Compound & Space group & System & Functional & Result \\
\hline
Mg2Cd3HgSe6 & P3m1 & - & PBEsol & lowest optical phonon at the zone centre (negative if imaginary) 18.13 cm⁻¹; mean lattice thermal conductivity at 300 K 2.457 W/(m K); lattice thermal conductivity across the c axis at 300 K 2.971 W/(m K); mean lattice thermal conductivity at 300 K with a single isotope of each element 2.504 W/(m K) \\
GaHgIrRh & F-43m & - & PBEsol & lowest optical phonon at the zone centre (negative if imaginary) 120.1 cm⁻¹ \\
Au3RbTe2 & P-3m1 & - & PBEsol & lowest optical phonon at the zone centre (negative if imaginary) 18.83 cm⁻¹; mean electronic relative permittivity 8.233; long-wavelength refractive index (mean over directions) 2.869; birefringence (extraordinary less ordinary index) -0.344 \\
hexagonal-diamond Ge & P63/mmc & +3% shear strain between [0001] and [11-20] & MACE-MPA-0+D3(BJ) (machine-learned potential) & lowest optical phonon at the zone centre (negative if imaginary) 73.35 cm⁻¹ \\
CuHfIr & Cmcm & -0.8% biaxial strain in the (010) plane & HSE06 & lowest optical phonon at the zone centre (negative if imaginary) 83.46 cm⁻¹ \\
GeO3Zn & Amm2 & - & PBE0+SOC & lowest optical phonon at the zone centre (negative if imaginary) 66.64 cm⁻¹ \\
GaRh7 & Fm-3m & +2.4% uniaxial strain along [001] & r2SCAN & lowest optical phonon at the zone centre (negative if imaginary) 105.5 cm⁻¹ \\
HgP2 & P63/mmc & at 4 GPa & HSE06+D3(BJ) & lowest optical phonon at the zone centre (negative if imaginary) 22.88 cm⁻¹ \\
Br6CdInRb & P312 & - & r2SCAN & lowest optical phonon at the zone centre (negative if imaginary) 36.26 cm⁻¹; mean electronic relative permittivity 3.031; long-wavelength refractive index (mean over directions) 1.741; birefringence (extraordinary less ordinary index) -0.147 \\
Al2As4PSb3 & R3m & - & PBEsol & lowest optical phonon at the zone centre (negative if imaginary) -26.69 cm⁻¹ \\
AgZn3 & Cmmm & - & LDA & lowest optical phonon at the zone centre (negative if imaginary) 91.85 cm⁻¹ \\
C2F6S & P21/m & at 1 GPa & rVV10 & lowest optical phonon at the zone centre (negative if imaginary) -27.59 cm⁻¹ \\
W2Ti2Ge3Si5 & P4mm & - & PBEsol & lowest optical phonon at the zone centre (negative if imaginary) 126.4 cm⁻¹; resistivity from phonons at 300 K (in the basal plane) 16.41 μΩ cm; resistivity from phonons at 300 K (along c) 23.25 μΩ cm; electron-phonon coupling constant λ 0.314; electrons' mean free path at 300 K 9.550 nm \\
S3Sc2 & Pbcn & - & PBEsol & lowest optical phonon at the zone centre (negative if imaginary) 41.78 cm⁻¹ \\
CuFe3 & P63/mmc & - & HSE06 & lowest optical phonon at the zone centre (negative if imaginary) 76.16 cm⁻¹ \\
PdPt3Zn4 & P4/mmm & - & N12 & lowest optical phonon at the zone centre (negative if imaginary) 65.29 cm⁻¹ \\